Calculated properties

Within r2SCAN, Al₄NP₂Sb (space group P3m1) is found to have a formation energy of -0.46 eV/atom.
Within r2SCAN, YPd₂Ga (space group Fm-3m) is found to have a formation energy of -0.82 eV/atom.
AlBiSe₃ (space group C2/m) was studied in N12 (remark: doubtful: it includes the strain energy of another functional's geometry), where its formation energy equals -0.39 eV/atom.
Nb₂Zr₄B₃C (space group C2) was studied in WC, where its formation energy equals -0.47 eV/atom.
Zr₄Al₅B₃ (space group P-6m2) was studied in TM, where its formation energy equals -0.41 eV/atom.
Within r2SCAN, Na₃LiSn₂O₆ (space group P1) is found to have a formation energy of -1.85 eV/atom.
Within vdW-DF3-opt2, CsNaSn₂Sb₂ (space group P-3m1) is found to have a formation energy of -0.27 eV/atom.
LaCd₂HgSi (space group I4mm) was studied in PET-OMat-S (machine-learned potential), where its formation energy equals -0.33 eV/atom.
Cd₂Hg₂Se₂STe (space group Pm) was studied in r2SCAN, where its formation energy equals -0.46 eV/atom.
IrPtGeSi (space group Pmc2₁) was studied in LDA (remark: doubtful: it includes the strain energy of another functional's geometry), where its formation energy equals -0.62 eV/atom.
Within MS2, Sr2Ir (space group Fm-3m) (remark: doubtful: it includes the strain energy of another functional's geometry) is found to have a formation energy of 0.15 eV/atom.
Within LDA, SrZn₂Ga₃ (space group P6/mmm) is found to have a formation energy of -0.28 eV/atom.
In₄GaP₃Bi₂ (space group Imm2) was studied in WC (remark: doubtful: it includes the strain energy of another functional's geometry), where its formation energy equals -0.04 eV/atom.
Within N12, Li2InRhO4 (space group P2/m) (remark: doubtful: it includes the strain energy of another functional's geometry) is found to have a formation energy of -1.42 eV/atom.
Within PET-OMat-S (machine-learned potential), Pb₂CdSnTe₄ (space group R-3m) is found to have a formation energy of -0.35 eV/atom.
BaSrCo₂Ga₂Sn₄ (space group Amm2) was studied in rVV10 (remark: doubtful: it includes the strain energy of another functional's geometry), where its formation energy equals -0.33 eV/atom.
KSbTe2 (space group P4mm) was studied in PBEsol, where its formation energy equals -0.37 eV/atom.
TaAu₂ (space group I4/mmm) was studied in PET-OMAD-S (machine-learned potential), where its formation energy equals -0.08 eV/atom.
Within PBEsol, YSn3Sb4 (space group Pm-3m) is found to have a formation energy of -0.23 eV/atom.
Ir₄P₄Te₃S (space group R3) was studied in r²SCAN+D3(BJ)-ATM, where its formation energy equals -0.63 eV/atom.
ZrTi₂S₂Se₄ (space group C2/m) was studied in HSE06 (remark: doubtful: it includes the strain energy of another functional's geometry), where its formation energy equals -1.42 eV/atom.
Within optB88-vdW, ZrTa₃Al₂C₂ (space group P3m1) is found to have a formation energy of -0.65 eV/atom.
Within PET-MAD-S 1.6 (machine-learned potential), Pb₄HgS₅ (space group R-3m) is found to have a formation energy of -0.58 eV/atom.
Within LDA, Ti₃Cu (space group P4/mmm) (remark: doubtful: it includes the strain energy of another functional's geometry) is found to have a formation energy of -0.05 eV/atom.
Within PET-MAD-S 1.6 (machine-learned potential), Ga₂B₂P₃Sb (space group R3m) is found to have a formation energy of -0.18 eV/atom.
Within rVV10, Mo₂SiP (space group P4mm) is found to have a formation energy of -0.31 eV/atom.
RbAuClF2 (space group C2/m) was studied in PBEsol, where its formation energy equals -1.51 eV/atom.
CsRb₂Au₃As₂ (space group R-3m) was studied in LDA, where its formation energy equals -0.47 eV/atom.
Sr₄ZnCdBi₄ (space group Cm) was studied in r2SCAN, where its formation energy equals -0.86 eV/atom.
TaAuNi2 (space group I4/mmm) was studied in MACE-MPA-0 (machine-learned potential), where its formation energy equals -0.18 eV/atom.
Within r2SCAN, Ga₄Al₃N₃Sb₄ (space group R3m) is found to have a formation energy of 0.03 eV/atom.
Sr₃Bi₂O₈ (space group R-3m) was studied in r2SCAN, where its formation energy equals -1.89 eV/atom.